alpha-cristobalite SiO2 (101) surface carrying 4.9 × 10¹⁴ single silanols/cm², band of the symmetric Al-C stretch of CH3 bonded to Al (the lower in wavenumber of 2 such; one mode per cell) at the reacting site after the step O-SiMe3* + Al2Me6 → O-Al2Me5* + SiMe4 (earlier: SiMe3(NMe2) binds at O-H and loses NMe2 as HNMe2), slab model with a cell area of 1.6 nm²; rev-vdW-DF2 (remark: not checked against measurements; the product may have lower forms; less sure, as it couples to atoms that were held); IR band intensity per simulation cell (electric field along the surface normal) 1.6 km/mol